First-principles data

W3Ag (P2/m), +3% biaxial strain in the (010) plane, other dimensions held | DFT (PBEsol) | average DOS within approximately ±0.2 eV of the Fermi level: 0.733 states/eV per atom
hexagonal HfOTe (P-6m2, no. 187), using the PtOTe cell parameters | r2SCAN+rVV10 (remark: doubtful: a control may not isolate what it is meant to, or may not be quite as described) | average DOS within approximately ±0.2 eV of the Fermi level: 0.032 states/eV per atom